formula & case & method & remark & ²H C_Q [MHz] & quadrupolar asymmetry \\
\hline
amorphous ternary oxide containing indium and gallium in a mole ratio of 3 to 1 & H atom (of a hydroxyl; nearest O at 0.982 and 1.82 Å; its O has In at 2.14 Å (which has 6 O), In at 2.24 Å (6 O)) at interstitial H (charge -1; as a hydroxyl; nearest metals In at 2.6 Å, In at 2.6 Å, In at 2.7 Å, In at 2.7 Å and In at 3.1 Å) & r2SCAN & such values missed their lab check, which had only other elements; a learned potential made the glass; metals trap two of the electrons, and in HSE06 such forms are almost never as stable as charge +1; includes a lasting rearrangement of the glass & 0.238 & 0.07 \\
amorphous ternary oxide containing indium and zinc in a mole ratio of 2 to 1 & H atom (neighbours In at 1.79 Å (which has 4 O), Zn at 1.81 Å (4 O); nearest O at 2.48 and 2.73 Å) at an O vacancy holding one H (charge +1; as H on metal; the missing O was bonded to 2 In and 1 Zn; nearest metals Zn at 1.8 Å, In at 2.1 Å, In at 2.6 Å, In at 3.7 Å and Zn at 3.8 Å) & HSE06 on r2SCAN geometries & such values missed their lab check, which had only other elements; a learned potential made the glass; includes a lasting rearrangement of the glass & 0.063 & 0.35 \\
amorphous In-Ga-Zn oxide (In:Ga:Zn = 2:3:1) & H atom (neighbours Ga at 1.64 Å (which has 3 O), In at 1.90 Å (4 O); nearest O at 2.61 and 2.64 Å) at interstitial H (charge -1; as H on metal; nearest metals Ga at 1.6 Å, In at 1.9 Å, Ga at 2.9 Å, In at 3.3 Å and Ga at 3.4 Å) & LAK on r2SCAN geometries & such values missed their lab check, which had only other elements; a learned potential made the glass; usually not the lowest form at this charge; includes a lasting rearrangement of the glass & 0.085 & 0.20 \\
amorphous form of InGaZnO$_4$ & H atom (neighbours Ga at 1.52 Å (which has 3 O); nearest O at 2.32 and 2.63 Å) at an O vacancy holding one H (charge -1; as H on metal; the missing O was bonded to 1 In, 1 Ga and 1 Zn; nearest metals Zn at 1.7 Å, In at 1.9 Å, Ga at 2.3 Å, Ga at 2.6 Å and Ga at 3.1 Å) & LAK on r2SCAN geometries & such values missed their lab check, which had only other elements; a learned potential made the glass; it may ionize in a larger cell; metals trap two of the electrons, and in HSE06 such forms are almost never as stable as charge +1 & 0.086 & 0.05 \\